Computed values

compound & symmetry & functional & result & measured \\
\hline
Ca$_{2}$YN$_{2}$ & No. 166 & r2SCAN & ρ$_{calc}$ 3.25 g/cm³; formation energy ΔE$_{cp}$ relative to the most competing phases 19 meV per atom; E$_{coh}$ per atom 4.88 eV atom⁻¹; D(E$_{F}$) 0.14 per eV per atom & - \\
KCrTe2 & P-3m1 & r2SCAN+rVV10 & ρ$_{calc}$ 4.93 g/cm³; formation energy ΔE$_{cp}$ relative to the most competing phases -47 meV per atom; E$_{coh}$ per atom 3.23 eV atom⁻¹ & - \\
orthorhombic FeV$_{2}$O$_{4}$ & - & PBE+U & ρ$_{calc}$ 4.70 g/cm³ & FeV2O4 (spinel, Fd-3m): density 4.89 g/cm³ (X-ray density) \\
cristobalite-type AlPO$_{4}$ & No. 82 & PBE & ρ$_{calc}$ 2.10 g/cm³; formation energy ΔE$_{cp}$ relative to the most competing phases -99 meV per atom; E$_{coh}$ per atom 5.86 eV atom⁻¹ & AlPO4 (trigonal, P3121): density 2.566 g/cm³ (293 K) \\
PtSbSe & No. 198 & r2SCAN & ρ$_{calc}$ 10.08 g/cm³; formation energy ΔE$_{cp}$ relative to the most competing phases 22 meV per atom; E$_{coh}$ per atom 4.06 eV atom⁻¹; D(E$_{F}$) 0.44 per eV per atom & - \\
CsBiO$_{2}$ & No. 15 & r2SCAN & ρ$_{calc}$ 6.31 g/cm³; E$_{coh}$ per atom 3.62 eV atom⁻¹ & - \\
Ta3Ni & I-4 & PBE & ρ$_{calc}$ 15.02 g/cm³; formation energy ΔE$_{cp}$ relative to the most competing phases 85 meV per atom; E$_{coh}$ per atom 7.39 eV atom⁻¹; D(E$_{F}$) 0.91 per eV per atom & - \\
BaRhAs & P213 & r2SCAN & ρ$_{calc}$ 6.99 g/cm³; formation energy ΔE$_{cp}$ relative to the most competing phases -77 meV per atom; E$_{coh}$ per atom 4.48 eV atom⁻¹; D(E$_{F}$) 0.27 per eV per atom & - \\
NaCrTiO$_{4}$ & No. 11 & r2SCAN+U & ρ$_{calc}$ 3.68 g/cm³; formation energy ΔE$_{cp}$ relative to the most competing phases 18 meV per atom & - \\
YThCo4B4 & P4/mmm & r2SCAN & ρ$_{calc}$ 8.18 g/cm³; formation energy ΔE$_{cp}$ relative to the most competing phases 0 meV per atom; E$_{coh}$ per atom 5.88 eV atom⁻¹; D(E$_{F}$) 0.29 per eV per atom & - \\
Nb$_{3}$P$_{7}$ & No. 8 & r2SCAN & ρ$_{calc}$ 5.12 g/cm³; formation energy ΔE$_{cp}$ relative to the most competing phases 10 meV per atom; E$_{coh}$ per atom 4.98 eV atom⁻¹; D(E$_{F}$) 0.11 per eV per atom & - \\
HfOs & Pm-3m & r2SCAN & ρ$_{calc}$ 17.93 g/cm³; E$_{coh}$ per atom 8.01 eV atom⁻¹; D(E$_{F}$) 0.13 per eV per atom & - \\